Within LAK on r2SCAN geometries, an In atom (bonded to 4 O at 2.00 to 2.08 Å) in low-density amorphous InGaZnO4 (4.75 g/cm³) (quenched structure 1, no defects) (remark: such values missed their lab check, which had only other elements; a learned potential made the glass) is found to have a ¹¹⁵In nuclear quadrupole coupling constant (C_Q) of -270 MHz.